Computed values

| formula | case | theory | remark | result |
|---|---|---|---|---|
| monoclinic Ga₂O₃ | Ge_Ga-Mg_Ga pair, charge +1, spin 1/2, on the Ga site with 4 O at a mean 1.84 Å and the Ga site with 6 O at a mean 2.00 Å, about C1 symmetry, nucleus: Ga with 4 O at 1.82 to 1.91 Å, 3.25 Å from the atom with the most spin | PBEsol on HSE06 geometries | the sign means little, as η is near 1 | ⁶⁹Ga quadrupole coupling constant 23.2 MHz |
| GaN | Sn_Ga-Fᵢ pair, charge +1, spin 1/2, about C1 symmetry, nucleus: Ga with 4 N at 1.94 to 1.95 Å, 1.95 Å from the atom with the most spin | HSE06 | - | ⁶⁹Ga quadrupole coupling constant 16.8 MHz; η 0.67; spin density integrated over the atom's Voronoi cell -0.007 electrons; PAW-sphere s spin population of the atom -0.004 electrons; p-orbital spin population in the atom's PAW sphere -0.010 electrons; d-orbital spin population in the atom's PAW sphere 0.004 electrons |